## Ta(NH3)Br5*-to-Ta(HBr)(NH2)Br4* step on an ε-TaN(10-11) slab terminated by N atoms
optB88-vdW//rev-vdW-DF2 results
remark: this method puts whole depositions too far uphill
reaction energy relative to isolated adsorbed species, without coadsorbate interactions: 0.92 eV

## bare Ru(0001) surface, reaction Ru(C6H6)(chd) → C12H13Ru* + H* (by C-H scission; Ru(C6H6)(chd) = (benzene)(1,3-cyclohexadiene)ruthenium) at a full inhibitor layer of (dimethylamino)trimethylsilane (bound by SiMe3(NMe2) → SiC5H14N* + ½ H2; 1.9 per nm²), less one molecule per cell,, 1.57 nm² of surface per supercell
optB88-vdW//r2SCAN+rVV10 results
remark: not checked against measurements
final-state energy with products adsorbed, relative to reactants at infinite separation: -2.03 eV

## the reaction Ti(N(CH3)2)3(Cp)* + H* → Ti(N(CH3)2)2(Cp)* + HN(CH3)2* on Al-terminated Al3Ti(110)
optB88-vdW//rev-vdW-DF2 results
remark: this method puts whole depositions too far uphill
reaction energy relative to isolated adsorbed species, without coadsorbate interactions: -1.27 eV

## bare Cu(111) surface, reaction [C6H5S]* + HfCp(NMe2)3 → NMe2* + [C6H5S]Hf(C5H5)(NMe2)2 (HfCp(NMe2)3 = (cyclopentadienyl)tris(dimethylamido)hafnium) at a full inhibitor layer of benzenethiol (bound by PhSH → C6H5S* + ½ H2; 5.4 per nm²), 1.48 nm² of surface per supercell
optB88-vdW//r2SCAN+rVV10 results
remark: not checked against measurements; a surface atom is drawn up, over an unknown barrier
final-state energy with products adsorbed, relative to reactants at infinite separation: -0.01 eV
ΔE, separated reactants → separated products: 1.88 eV

## the reaction SiH2Cl2* → SiHCl2* + H* on Co/Si-terminated CoSi(100)
rev-vdW-DF2 results
remark: not checked against measurements
reaction energy relative to isolated adsorbed species, without coadsorbate interactions: -0.08 eV

## H2O* + Cl* → HCl* + OH* on Al3Sc(111) (Al/Sc termination)
rev-vdW-DF2 results
remark: not checked against measurements
reaction energy relative to isolated adsorbed species, without coadsorbate interactions: 0.63 eV

## amorphous TiO2 film surface with an areal OH density of 4.1/nm², reaction [C4H9S]* + Hf(NMe2)4 → NMe2* + [C4H9S]Hf(NMe2)3 (Hf(NMe2)4 = tetrakis(dimethylamido)hafnium) at a full inhibitor layer of butanethiol (bound by BuSH + OH* → C4H9S* + H2O; 2.7 per nm²), 1.46 nm² of surface per supercell
optB88-vdW//r2SCAN+rVV10 results
remark: not checked against measurements; one patch of a glass that a learned potential made
ΔE, separated reactants → separated products: 0.24 eV

## reaction cyclo[CH2CH2CH2CH2CH2CH2]* → cyclo[CH2CH2CH2CH2CH2CH]* + H* on Mo/N-terminated β-Mo2N(001)
r2SCAN+rVV10//rev-vdW-DF2 results
remark: not checked against measurements
reaction energy relative to isolated adsorbed species, without coadsorbate interactions: -0.17 eV